DFT results

We ran WC on Ca2MgWO6 in P21/c (remark: doubtful: it includes the strain energy of another functional's geometry) and found that its formation energy is -2.84 eV/atom.

We ran HSE06+D3(BJ) on RhSeSO8 in Cm (pressurized to 4 GPa) and found that its largest spin moment on one atom is 0.553 μB.

When Zr2CrRh in Cmmm is calculated with DFT (PBEsol), the volume is 16.7 Å³/atom.

When Zn3MnO4 in Pmmm is calculated with HSE06 hybrid DFT (remark: doubtful), the hole mass (harmonic mean over directions) is 0.933 m_e.

When Na2ZnSnSe4 in I-42m (pressurized to 2 GPa) is calculated with LMBJ, the hole mass (harmonic mean over directions) is 0.734 m_e.

We ran PET-OMat-S (machine-learned potential) on Mn2CoPt2Fe3 in Amm2 and found that its lowest optical phonon at the zone centre (negative if imaginary) is 82.82 cm⁻¹.

We ran r2SCAN meta-GGA on Hf3Ta3In2 in I4mm and found that its density is 13.41 g/cm³, its mean distance to the nearest neighbour is 2.923 Å, its lattice constant a is 4.936 Å, its lattice constant c is 13.29 Å and its mean distance from the Hf site to its 9 nearest neighbours is 2.999 Å.

We ran HSE06 hybrid DFT on Mg2GaN in R-3m and found that its volume is 15.8 Å³/atom.

Experimentally, AsH3 (phase not stated) has a density of 1.96 g/cm³ (103 K). When AsH3 (arsine) in Ama2 is calculated with rev-vdW-DF2, the density is 2.082 g/cm³, the mean distance to the nearest neighbour is 1.543 Å and the mean distance from the As site to its 3 nearest neighbours is 1.543 Å.

We ran HSE06 hybrid DFT on Mg4CdZnS6 in P2/m (pressurized to 4 GPa) and found that its theoretical smallest direct gap is 2.839 eV and its hole mass (harmonic mean over directions) is 0.731 m_e.

Experimentally, unstrained InGaZnO4 (R-3m) has a band gap of 3.5 eV (single crystal). When InGaZnO4 in R3m (+1.5% biaxial strain in the (11-20) plane) is calculated with GAM, the theoretical band gap is 1.22 eV.

We ran DFT (PBEsol) on LaAgN in P4/nmm and found that its density of states within about 0.2 eV of the Fermi level is 0.642 states/eV per atom.

When VSi4 in Im-3m is calculated with DFT (PBEsol) (remark: without LO-TO splitting), the highest zone-center phonon is 555 cm-1.

When Fe4Ga in I4/m is calculated with r2SCAN meta-GGA, the density of states within about 0.2 eV of the Fermi level is 0.638 states/eV per atom, the spin polarisation near the Fermi level is -47.48 % and the largest spin moment on one atom is 2.581 μB.

When La5PSb4 in I4/mmm is calculated with r2SCAN meta-GGA, the lattice constant a is 4.580 Å, the lattice constant c is 32.27 Å, the density is 5.949 g/cm³, the mean distance to the nearest neighbour is 3.163 Å, the shortest distance from P to its first shell of neighbours is 3.036 Å and the longest distance from P to its first shell of neighbours is 3.239 Å.

We ran DFT (PBEsol) on Nd2S2Te in I4/mmm and found that its largest spin moment on one atom is 2.960 μB.

When Hf3Cr2C4N in R3m is calculated with DFT (PBEsol) (remark: doubtful), the formation energy is -0.67 eV/atom.

When Ti6MnCo in I4/mmm (at 4.5 GPa) is calculated with r2SCAN meta-GGA, the density of states within about 0.2 eV of the Fermi level is 1.061 states/eV per atom.

We ran r2SCAN+rVV10 on C11H12FIN4O3 in P1 (pressurized to 1 GPa) and found that its theoretical band gap is 3.04 eV.

When C30H16N9 in P-1 (pressurized to 1 GPa) is calculated with r2SCAN meta-GGA, the magnetic moment is 0.02 μB/atom.

When CaZn2O3 in P3m1 (at 3 GPa) is calculated with DFT (PBEsol), the volume is 13.2 Å³/atom.

When La2Sc4P2S in Cm is calculated with HSE06 hybrid DFT, the theoretical band gap is 0.00 eV.

When SrPtCuGa2 in P4/nmm is calculated with PET-MAD-S 1.6 (machine-learned potential), the bulk modulus is 84 GPa.

When CuPN2 in I-42d (ε_[001] = -0.8%, uniaxial) is calculated with r2SCAN meta-GGA, the theoretical band gap is 2.14 eV.